First-principles data

Crystal & Space group & System & Theory & Remark & Result \\
\hline
triclinic Pb$_6$B$_{10}$O$_{21}$ & P-1 & Cl replacing O, Wyckoff 2i, at 0.45 0.78 0.47 in direct coordinates & r2SCAN with HSE06 band edges & further charges may be stable & zero-phonon line (ZPL) for hole capture at q = 0 3.16 eV; structural relaxation energy after a defect of charge 0 captures a hole 1.04 eV; ⟨ħω⟩ (h⁺ capture, initial q = 0) 43 meV; classical barrier for nonradiative hole capture in charge state 0 1.07 eV; E$_{em}$ (radiative h⁺ capture, initial charge 0) 2.11 eV; PL FWHM (300 K, hole capture, initial charge 0) 0.60 eV \\
garnet Y$_3$Al$_5$O$_{12}$ & - & Li interstitial migration, charge state +1 & RPA+ on r2SCAN's orbitals & this method missed its lab check & E$_m$ (3D) 0.28 eV \\
D024 ZrPt$_3$ & - & (10-11) facet, terminated by a half-occupied layer of Pt over ZrPt & DFT-r2SCAN & - & work function φ 4.72 eV \\
orthorhombic LaMnSi$_2$ & Cmcm & (100) facet, terminated by LaMnSi$_2$ over LaMnSi$_2$ & DFT-r2SCAN & - & work function φ 3.85 eV \\